Calculated properties

compound & space group & case & functional & remark & result \\
\hline
(11$\bar{2}$0)-oriented PbRaTeO$_6$ surface & P312 & 8.3 Å thin film & PBEsol & - & surface energy 0.91 J m⁻² \\
δ-AuSn & P63/mmc & Ag substituting for Au, 6.25% Ag & r2SCAN & - & density of states within about 0.4 eV of the Fermi energy 0.321 states/eV per atom \\
CdMg$_4$Te$_5$ & Cm & neutral Mg monovacancy (site 3 of 4), 30-atom supercell & r2SCAN & - & computed max. energy gap near E$_F$ 1.999 eV; computed energy separation between the highest filled and lowest empty states 0.000 eV \\
Al2B3P4As & R3m & (11-20) surface, 3.5 Å film & LDA & doubtful: it includes the strain energy of another functional's geometry & surface energy 0.77 J m⁻² \\